{"formula": "In2Se3-tet on ZnPS3", "xc": "r²SCAN+rVV10", "binding energy per unit area [meV/Å^2]": 12.47, "vdW gap width [angstrom]": 3.535, "interface dipole energy [eV]": 0.027}
{"formula": "P63/mmc Os(0001) on P63/mmc AgCoO2(0001)", "xc": "r²SCAN+rVV10", "shortest film–substrate distance [angstrom]": 2.74, "interface dipole potential [eV]": 1.37}